Calculated properties

Ti₂AlC (R-3m, #166), -1.5% isotropic strain within the (11-20) plane | DFT-HSE06 (remark: without LO-TO splitting) | highest phonon wavenumber at q = 0 (without LO–TO splitting): 700 1/cm
BaAg₅ (F-43m, #216) | PBEsol+D3(BJ) (remark: doubtful: it includes the strain energy of another functional's geometry) | formation energy from the elements: -0.03 eV atom⁻¹
SrCaSn₄Se₆ (C2/m, #12) | rMS-RPBEl | mh* (harmonic average over directions): 0.156 m₀ | ΔH_mix relative to CaSn₂Se₃ (Immm) and SrSn₂Se₃ (Immm): -1.844 meV per atom
Al₄NP₂As (P-4m2, #115) | DFT (LDA) | theoretical direct band gap: 0.858 eV
SrNbP₂O₈ (C2/m, #12) | PET-OMat-S (machine-learned potential) | cell volume per atom: 14.3 Å³/atom
MoPtAl₂ (P4/mmm, #123), -2% isotropic strain within the (001) plane | PET-MAD-S 1.6 (machine-learned potential) | min. optical phonon freq. at Γ (imag. as negative): 122.2 1/cm
KRbSrZn₂Se₄ (Cm, #8) | DFT-PBEsol | min. optical phonon freq. at Γ (imag. as negative): 48.10 1/cm | average high-frequency dielectric constant: 5.083 | orientationally averaged refractive index in the long-wavelength limit: 2.255
Mg2MnHgTe4 (P3m1), on the lattice of Mg2CdHgTe4 | DFT-r2SCAN | largest single-site spin moment (m_max): 4.611 μB
BaCa₂PBi (P4mm, #99) | DFT-HSE06 | theoretical direct band gap: 1.811 eV
HfTa2 (P6/mmm) | HISS | theoretical VBM–CBM gap: 0.00 eV
ordered BaSe₀.₂₅Te₀.₇₅ (Cmmm, #65) | DFT-PBEsol | cell volume per atom: 40.1 Å³/atom
HfNbC (R3m, #160) | DFT-HSE06 | theoretical VBM–CBM gap: 0.00 eV
TaWCo₆ (P4/mmm, #123) | r2SCAN+rVV10 | theoretical VBM–CBM gap: 0.00 eV
SrCaMgAsP (Cmc2₁, #36) | DFT (LDA) | formation energy from the elements: -1.15 eV atom⁻¹
LaGaSe₂ (P2₁, #4) | DFT-r2SCAN | cell volume per atom: 25.2 Å³/atom
RaGaO₆I (P312, #149) | r2SCAN+D4 (remark: without LO-TO splitting) | highest phonon wavenumber at q = 0 (without LO–TO splitting): 711 1/cm
W₃MoS₃Se₅ (P3m1, #156), -1% isotropic strain within the (0001) plane | PET-OMAD-S+D3(BJ) (machine-learned potential) | E(ε) − E(0): 3.152 meV per atom | avg. in-plane stress (+ = tension): -2.870 GPa
Cu2Al (Fm-3m) | DFT-r2SCAN | cell volume per atom: 14.9 Å³/atom
ordered Hg₀.₅Cd₀.₅Se (Cm, #8) | r2SCAN0 | theoretical VBM–CBM gap: 1.46 eV
AuInSn₂ (P4/mmm, #123) | PET-OMat-S (machine-learned potential) | cell volume per atom: 25.1 Å³/atom
LiScRhSb (F-43m, #216) | DFT-PBEsol (remark: doubtful) | static k value: 27.7
NaAg₃SiSe₄ (P-43m, #215) | PET-OMAD-S (machine-learned potential) | formation energy from the elements: -0.25 eV atom⁻¹
K2CaCl4 (C2/m), +2% biaxial strain in the (010) plane | DFT-HSE06 | theoretical direct band gap: 6.409 eV
In₃GaP₃As (Cm, #8), -1.2% isotropic strain within the (001) plane | GW (G₀W₀@r2SCAN) | theoretical VBM–CBM gap: 1.16 eV
BaTiNb₂O₈ (P-3m1, #164), -3% uniaxial deformation along [11-20] | DFT-r2SCAN (remark: without LO-TO splitting) | highest phonon wavenumber at q = 0 (without LO–TO splitting): 974 1/cm
Ga₃AlSb₃As (Pm, #6) | PET-OMat-S (machine-learned potential) | bulk elastic modulus: 47 GPa
Ta₂NbRu (Fm-3m, #225) | rSCAN | density of states N(E) averaged over approximately EF ± 0.2 eV: 0.624 states/eV per atom | avg. Fermi velocity vF: 4.815 10⁵ m/s
In₂Ga₆Se₇S (P3m1, #156), -0.5% isotropic strain within the (0001) plane | rVV10 | cell volume per atom: 26.3 Å³/atom
purple plague (AuAl2) (Fm-3m), -0.5% biaxial strain in the (111) plane | HSEsol+SOC | theoretical VBM–CBM gap: 0.00 eV; vs experiment: unstrained AuAl2 (Fm-3m): band gap = 0 eV (a metal, no gap)
AlB₅N₆ (P3m1, #156) | DFT-PBEsol (remark: without LO-TO splitting) | highest phonon wavenumber at q = 0 (without LO–TO splitting): 1245 1/cm
HfPtNiZn (F-43m), +1% biaxial strain in the (111) plane | DFT-HSE06 | theoretical VBM–CBM gap: 0.00 eV
Li₂Al₂SSe₃ (C2, #5) | DFT-PBEsol (remark: without LO-TO splitting) | highest phonon wavenumber at q = 0 (without LO–TO splitting): 411 1/cm